We ran MS2 on LaAlPAs in Cm and found that its calculated electronic band gap is 0.28 eV. When Na2PtS2 in Immm (+1.6% uniaxial strain along [010], other dimensions held) is calculated with optPBE-vdW, the calculated electronic band gap is 0.67 eV. We ran DFT-r2SCAN on Sc6RuS2 in P-62m and found that its formation energy is -0.97 eV per atom. We ran vdW-DF2 on GaBN2 in P-4m2 (-1% uniaxial strain along [110]) (remark: doubtful: the result may have an error that comes from the set-up or the analysis) and found that its directional harmonic mean hole mass ⟨1/m_h*⟩⁻¹ is 0.628 m0. We ran DFT-HSE06 on Mg2ScCrO6 in C2/m (constrained to the Mg2ScMoO6 lattice) and found that its calculated electronic band gap is 0.76 eV. When IrCo2AgAl4 in C2/m (R-3m-ordered) is calculated with DFT-r2SCAN, the electronic density of states near the Fermi level (within about 0.4 eV) is 0.530 states/eV per atom. When Ti2Nb3Co5 in P4/mmm (constrained to the Ti2Nb3Ru5 lattice) is calculated with r²SCAN+rVV10, the electronic density of states near the Fermi level (within about 0.2 eV) is 0.611 states/eV per atom, the spin polarisation of the electronic states near the Fermi level is 62.98 % and the maximum local spin moment is 1.747 μB. We ran DFT-r2SCAN on TiAsS4 in P2/m (remark: doubtful: it includes the strain energy of another functional's geometry) and found that its formation energy is -0.72 eV per atom. When Pt2NiAgCo8 in P2/m (+2% uniaxial deformation along [010], cell otherwise fixed) is calculated with DFT-HSE06, the calculated electronic band gap is 0.00 eV. When MgGaF5 in C2/c (biaxially strained by -2.4% in the (100) plane) is calculated with evGW0@r²SCAN, the calculated electronic band gap is 10.78 eV. When CsKTl2Se4 in I422 (I422 order with 33% unlike pairs) is calculated with DFT-PBEsol, the ΔE relative to the I422 ordered structure (100% unlike pairs) is -4.960 meV/atom. When Fe2CoPt3 in P2/m is calculated with optPBE-vdW, the electronic density of states near the Fermi level (within about 0.2 eV) is 0.894 states/eV per atom, the spin polarisation of the electronic states near the Fermi level is -57.47 % and the maximum local spin moment is 2.958 μB. When Ag2TiN2 in P-3m1 is calculated with DFT-r2SCAN, the crystallographic density D_x is 7.769 g/cc, the mean NN distance is 2.207 angstrom, the lattice constant a is 3.066 angstrom, the c lattice constant is 7.656 angstrom and the mean distance d_avg of the 3 nearest atoms from the Ag site is 2.433 angstrom. We ran MACE-MPA-0 (machine-learned potential) on Ni3AgIn2Bi in Cm and found that its lowest zone-center optical phonon frequency (negative if imaginary) is 58.93 1/cm. When Ni5Cu in P-6m2 (biaxially strained by +0.75% in the (0001) plane) is calculated with DFT-r2SCAN, the electronic density of states near the Fermi level (within about 0.2 eV) is 1.222 states/eV per atom, the spin polarisation of the electronic states near the Fermi level is -75.77 %, the maximum local spin moment is 0.774 μB, the local orbital moment on the most magnetic species is 0.053 μB, the total energy per atom referenced to zero strain is 1.471 meV/atom and the ⟨σ_∥⟩ (tension positive) is 3.016 GPa. When CuAuBi2Te6 in Cm (+2.4% uniaxial strain along [001]) is calculated with DFT-r2SCAN, the volume is 33.8 Å³ per atom. When C14H24Ge2 in C2/m is calculated with DFT-r2SCAN (remark: doubtful), the effective mass of electrons is 2.56 m0. We ran PBEsol+DMFT on MgCo2Pb in P4/mmm and found that its largest persistent d-electron local moment in the paramagnet is 0.287 μB, its largest unscreened (instantaneous) d-shell local moment is 1.361 μB and its QP mass enhancement is 1.704. We ran DFT-r2SCAN on Sc6Sn2S in P-3m1 and found that its formation energy is -0.83 eV per atom. When SrSb4O6Br2 in I4/mmm is calculated with r²SCAN+D3(BJ)-ATM, the formation energy is -1.58 eV per atom. When TaAg2Al5 in I4/mmm is calculated with PET-OMat-S (machine-learned potential), the volume is 16.6 Å³ per atom. We ran CHGNet 0.3.0 (machine-learned potential) on CdSeO4 in Cmcm and found that its volume is 15.2 Å³ per atom. When Pb2Zn3SeTe4 in Immm is calculated with DFT-r2SCAN, the formation energy is -0.31 eV per atom. When Y4CoRh5Sn4 in Pm (constrained to the Sc4CoRh5Sn4 lattice) is calculated with DFT-PBEsol, the calculated electronic band gap is 0.00 eV. When CoRhAu in P4/nmm is calculated with rMS-RPBEl, the calculated electronic band gap is 0.00 eV. When BaSrRu2O6 in Imm2 is calculated with DFT-PBEsol, the volume is 12.3 Å³ per atom. We ran SG4 on HfTaSi4C6 in Cm and found that its calculated electronic band gap is 0.00 eV. When CdPbSSe in R3m is calculated with DFT-PBEsol (remark: doubtful), the static k value is 61.8. When CuAu-I ordered InGaAs2 is calculated with DFT (LDA), the volume is 24.7 Å³ per atom. When Hg2PoTe in P4/mmm (under uniaxial strain of +3% in the [110] direction) is calculated with HSE12, the volume is 29.6 Å³ per atom. We ran DFT-PBEsol on CoPtNi4Al8 in P2/m and found that its volume is 13.3 Å³ per atom. We ran DFT-r2SCAN on Ru4CoPtAl6 in P4/mmm and found that its volume is 13.1 Å³ per atom.